Calculated properties

Calculations on a free pair of neutral molybdenum and iodine atoms (lowest electronic state found, relative to the separated-atom limit) with scalar-relativistic r²SCAN (remark: not checked against measurements) yield a pair interaction energy at an interatomic distance of 0.35 Å of 8576.2 eV, a pair interaction energy at an interatomic distance of 0.4 Å of 5899.5 eV, a pair interaction energy at an interatomic distance of 0.45 Å of 4247.4 eV, a pair interaction energy at an interatomic distance of 0.5 Å of 3161.5 eV, a pair interaction energy at an interatomic distance of 0.6 Å of 1818.5 eV and a pair interaction energy at an interatomic distance of 0.7 Å of 1054.1 eV.
With scalar-relativistic MP2, we obtain for an isolated pair of neutral N and Zr atoms (lowest electronic state found, relative to the separate atoms) (remark: not checked against measurements) a pair interaction energy at an interatomic distance of 0.3 Å of 2315.6 eV, a pair interaction energy at an interatomic distance of 0.35 Å of 1578.1 eV, a pair interaction energy at an interatomic distance of 0.4 Å of 1109.7 eV, a pair interaction energy at an interatomic distance of 0.45 Å of 804.0 eV, a pair interaction energy at an interatomic distance of 0.5 Å of 597.8 eV and a pair interaction energy at an interatomic distance of 0.6 Å of 345.9 eV.
With scalar-relativistic PBE0, we obtain for a free pair of neutral calcium and tellurium atoms (lowest electronic state found, relative to the separated-atom limit) (remark: not checked against measurements) a pair interaction energy at an interatomic distance of 2 Å of 1.990 eV, a pair interaction energy at an interatomic distance of 2.2 Å of -1.032 eV and a pair interaction energy at an interatomic distance of 2.4 Å of -2.383 eV.
Calculations on a free pair of neutral hydrogen and yttrium atoms (lowest electronic state found, relative to the separated-atom limit) with scalar-relativistic LDA (remark: not checked against measurements) yield a pair interaction energy at an interatomic distance of 0.25 Å of 515.7 eV, a pair interaction energy at an interatomic distance of 0.3 Å of 355.0 eV, a pair interaction energy at an interatomic distance of 0.35 Å of 256.9 eV, a pair interaction energy at an interatomic distance of 0.4 Å of 191.2 eV, a pair interaction energy at an interatomic distance of 0.45 Å of 144.4 eV and a pair interaction energy at an interatomic distance of 0.5 Å of 109.8 eV.
With scalar-relativistic MP2, we obtain for a free pair of neutral carbon and manganese atoms (lowest electronic state found, relative to the separated-atom limit) (remark: not checked against measurements) a pair interaction energy at an interatomic distance of 0.1 Å of 10763.8 eV, a pair interaction energy at an interatomic distance of 0.125 Å of 7519.6 eV, a pair interaction energy at an interatomic distance of 0.15 Å of 5498.6 eV, a pair interaction energy at an interatomic distance of 0.2 Å of 3170.0 eV, a pair interaction energy at an interatomic distance of 0.25 Å of 1956.6 eV and a pair interaction energy at an interatomic distance of 0.3 Å of 1280.5 eV.
With scalar-relativistic r²SCAN, we obtain for a free pair of neutral magnesium and cobalt atoms (lowest electronic state found, relative to the separated-atom limit) (remark: not checked against measurements; r2SCAN's free Co atom has a configuration that isn't the lowest in CCSD(T)) a pair interaction energy at an interatomic distance of 0.8 Å of 140.4 eV, a pair interaction energy at an interatomic distance of 0.9 Å of 85.63 eV, a pair interaction energy at an interatomic distance of 1 Å of 52.28 eV, a pair interaction energy at an interatomic distance of 1.1 Å of 32.57 eV, a pair interaction energy at an interatomic distance of 1.2 Å of 20.92 eV and a pair interaction energy at an interatomic distance of 1.3 Å of 13.87 eV.
With scalar-relativistic PBE0, we obtain for a free pair of neutral aluminum and calcium atoms (lowest electronic state found, relative to the separated-atom limit) (remark: not checked against measurements) a pair interaction energy at an interatomic distance of 1 Å of 79.27 eV, a pair interaction energy at an interatomic distance of 1.1 Å of 53.64 eV, a pair interaction energy at an interatomic distance of 1.2 Å of 36.07 eV, a pair interaction energy at an interatomic distance of 1.3 Å of 24.62 eV, a pair interaction energy at an interatomic distance of 1.4 Å of 17.19 eV and a pair interaction energy at an interatomic distance of 1.5 Å of 12.30 eV.
With scalar-relativistic MP2, we obtain for an isolated pair of neutral Ti and Mn atoms (lowest electronic state found, relative to the separate atoms) (remark: not checked against measurements) a pair interaction energy at an interatomic distance of 0.25 Å of 6363.0 eV, a pair interaction energy at an interatomic distance of 0.3 Å of 4077.6 eV, a pair interaction energy at an interatomic distance of 0.35 Å of 2728.3 eV, a pair interaction energy at an interatomic distance of 0.4 Å of 1907.4 eV, a pair interaction energy at an interatomic distance of 0.45 Å of 1387.6 eV and a pair interaction energy at an interatomic distance of 0.5 Å of 1028.4 eV.
Calculations on a free pair of neutral iron and strontium atoms (lowest electronic state found, relative to the separated-atom limit) with scalar-relativistic PBE0 (remark: not checked against measurements) yield a pair interaction energy at an interatomic distance of 0.25 Å of 10120.3 eV, a pair interaction energy at an interatomic distance of 0.3 Å of 6711.9 eV, a pair interaction energy at an interatomic distance of 0.35 Å of 4449.4 eV, a pair interaction energy at an interatomic distance of 0.4 Å of 3067.4 eV, a pair interaction energy at an interatomic distance of 0.45 Å of 2201.3 eV and a pair interaction energy at an interatomic distance of 0.5 Å of 1613.9 eV.
Calculations on a free pair of neutral molybdenum and antimony atoms (lowest electronic state found, relative to the separated-atom limit) with scalar-relativistic Hartree-Fock (remark: not checked against measurements) yield a pair interaction energy at an interatomic distance of 0.35 Å of 8423.3 eV, a pair interaction energy at an interatomic distance of 0.4 Å of 5782.8 eV, a pair interaction energy at an interatomic distance of 0.45 Å of 4151.1 eV, a pair interaction energy at an interatomic distance of 0.5 Å of 3084.1 eV, a pair interaction energy at an interatomic distance of 0.6 Å of 1781.2 eV and a pair interaction energy at an interatomic distance of 0.7 Å of 1036.0 eV.
With scalar-relativistic CCSD(T), we obtain for a free pair of neutral helium and strontium atoms (lowest electronic state found, relative to the separated-atom limit) (remark: not checked against measurements) a pair interaction energy at an interatomic distance of 0.7 Å of 78.64 eV, a pair interaction energy at an interatomic distance of 0.8 Å of 52.09 eV, a pair interaction energy at an interatomic distance of 0.9 Å of 35.94 eV, a pair interaction energy at an interatomic distance of 1 Å of 25.37 eV, a pair interaction energy at an interatomic distance of 1.1 Å of 18.04 eV and a pair interaction energy at an interatomic distance of 1.2 Å of 12.82 eV.
Calculations on an isolated pair of neutral Se and Re atoms (lowest electronic state found, relative to the separate atoms) with scalar-relativistic MP2 (remark: not checked against measurements; lacks spin-orbit coupling, which matters here) yield a pair interaction energy at an interatomic distance of 1.6 Å of 9.600 eV, a pair interaction energy at an interatomic distance of 1.8 Å of 1.115 eV, a pair interaction energy at an interatomic distance of 2 Å of -1.941 eV and a pair interaction energy at an interatomic distance of 2.2 Å of -2.840 eV.
With scalar-relativistic LDA, we obtain for a free pair of neutral scandium and molybdenum atoms (lowest electronic state found, relative to the separated-atom limit) (remark: not checked against measurements) a pair interaction energy at an interatomic distance of 0.6 Å of 867.6 eV, a pair interaction energy at an interatomic distance of 0.7 Å of 514.7 eV, a pair interaction energy at an interatomic distance of 0.8 Å of 299.8 eV, a pair interaction energy at an interatomic distance of 0.9 Å of 176.6 eV, a pair interaction energy at an interatomic distance of 1 Å of 107.0 eV and a pair interaction energy at an interatomic distance of 1.1 Å of 64.85 eV.
With scalar-relativistic MP2, we obtain for a free pair of neutral hydrogen and mercury atoms (lowest electronic state found, relative to the separated-atom limit) (remark: not checked against measurements) a pair interaction energy at an interatomic distance of 0.07 Å of 8613.2 eV, a pair interaction energy at an interatomic distance of 0.1 Å of 4899.5 eV, a pair interaction energy at an interatomic distance of 0.125 Å of 3343.7 eV, a pair interaction energy at an interatomic distance of 0.15 Å of 2383.3 eV, a pair interaction energy at an interatomic distance of 0.2 Å of 1323.6 eV and a pair interaction energy at an interatomic distance of 0.25 Å of 812.9 eV.
With scalar-relativistic PBE0, we obtain for a free pair of neutral silicon and palladium atoms (lowest electronic state found, relative to the separated-atom limit) (remark: not checked against measurements) a pair interaction energy at an interatomic distance of 1.1 Å of 59.18 eV, a pair interaction energy at an interatomic distance of 1.2 Å of 35.47 eV, a pair interaction energy at an interatomic distance of 1.3 Å of 20.92 eV, a pair interaction energy at an interatomic distance of 1.4 Å of 11.72 eV, a pair interaction energy at an interatomic distance of 1.5 Å of 5.814 eV and a pair interaction energy at an interatomic distance of 1.6 Å of 2.070 eV.
Calculations on a free pair of neutral chlorine and iridium atoms (lowest electronic state found, relative to the separated-atom limit) with scalar-relativistic CCSD(T) (remark: not checked against measurements) yield a pair interaction energy at an interatomic distance of 0.9 Å of 215.2 eV.
Calculations on a free pair of neutral silicon and platinum atoms (lowest electronic state found, relative to the separated-atom limit) with scalar-relativistic MP2 (remark: not checked against measurements; lacks spin-orbit coupling, which matters here) yield a pair interaction energy at an interatomic distance of 1.5 Å of 4.974 eV, a pair interaction energy at an interatomic distance of 1.6 Å of 0.003 eV, a pair interaction energy at an interatomic distance of 1.8 Å of -4.916 eV and a pair interaction energy at an interatomic distance of 2 Å of -6.232 eV.
With scalar-relativistic Hartree-Fock, we obtain for an isolated pair of neutral F and Mg atoms (lowest electronic state found, relative to the separate atoms) (remark: not checked against measurements) a pair interaction energy at an interatomic distance of 0.4 Å of 542.1 eV, a pair interaction energy at an interatomic distance of 0.45 Å of 389.5 eV, a pair interaction energy at an interatomic distance of 0.5 Å of 286.8 eV, a pair interaction energy at an interatomic distance of 0.6 Å of 167.3 eV, a pair interaction energy at an interatomic distance of 0.7 Å of 107.7 eV and a pair interaction energy at an interatomic distance of 0.8 Å of 75.27 eV.
Calculations on an isolated pair of neutral Li and Tc atoms (lowest electronic state found, relative to the separate atoms) with scalar-relativistic PBE0 (remark: not checked against measurements) yield a pair interaction energy at an interatomic distance of 0.8 Å of 63.15 eV, a pair interaction energy at an interatomic distance of 0.9 Å of 39.12 eV, a pair interaction energy at an interatomic distance of 1 Å of 24.18 eV, a pair interaction energy at an interatomic distance of 1.1 Å of 15.01 eV, a pair interaction energy at an interatomic distance of 1.2 Å of 9.484 eV and a pair interaction energy at an interatomic distance of 1.3 Å of 6.198 eV.
Calculations on a free pair of neutral niobium and tellurium atoms (lowest electronic state found, relative to the separated-atom limit) with scalar-relativistic r²SCAN (remark: not checked against measurements) yield a pair interaction energy at an interatomic distance of 1.4 Å of 52.78 eV, a pair interaction energy at an interatomic distance of 1.5 Å of 34.84 eV, a pair interaction energy at an interatomic distance of 1.6 Å of 22.15 eV, a pair interaction energy at an interatomic distance of 1.8 Å of 7.159 eV, a pair interaction energy at an interatomic distance of 2 Å of 0.184 eV and a pair interaction energy at an interatomic distance of 2.2 Å of -2.791 eV.
With scalar-relativistic r²SCAN, we obtain for an isolated pair of neutral Mg and Hf atoms (lowest electronic state found, relative to the separate atoms) (remark: not checked against measurements; lacks spin-orbit coupling, which matters here) a pair interaction energy at an interatomic distance of 0.9 Å of 159.0 eV, a pair interaction energy at an interatomic distance of 1 Å of 106.0 eV, a pair interaction energy at an interatomic distance of 1.1 Å of 70.67 eV, a pair interaction energy at an interatomic distance of 1.2 Å of 47.42 eV, a pair interaction energy at an interatomic distance of 1.3 Å of 32.27 eV and a pair interaction energy at an interatomic distance of 1.4 Å of 22.43 eV.
With scalar-relativistic Hartree-Fock, we obtain for a free pair of neutral strontium and technetium atoms (lowest electronic state found, relative to the separated-atom limit) (remark: not checked against measurements) a pair interaction energy at an interatomic distance of 2.2 Å of 3.294 eV and a pair interaction energy at an interatomic distance of 2.4 Å of 2.425 eV.
With scalar-relativistic Hartree-Fock, we obtain for an isolated pair of neutral H and Li atoms (lowest electronic state found, relative to the separate atoms) (remark: not checked against measurements) a pair interaction energy at an interatomic distance of 0.6 Å of 13.08 eV, a pair interaction energy at an interatomic distance of 0.7 Å of 8.367 eV, a pair interaction energy at an interatomic distance of 0.8 Å of 5.078 eV, a pair interaction energy at an interatomic distance of 0.9 Å of 2.787 eV, a pair interaction energy at an interatomic distance of 1 Å of 1.206 eV and a pair interaction energy at an interatomic distance of 1.1 Å of 0.131 eV.
Calculations on an isolated pair of neutral Ar and Ag atoms (lowest electronic state found, relative to the separate atoms) with scalar-relativistic r²SCAN (remark: not checked against measurements) yield a pair interaction energy at an interatomic distance of 0.25 Å of 8917.2 eV, a pair interaction energy at an interatomic distance of 0.3 Å of 5950.6 eV, a pair interaction energy at an interatomic distance of 0.35 Å of 4076.5 eV, a pair interaction energy at an interatomic distance of 0.4 Å of 2845.5 eV, a pair interaction energy at an interatomic distance of 0.45 Å of 2052.8 eV and a pair interaction energy at an interatomic distance of 0.5 Å of 1520.3 eV.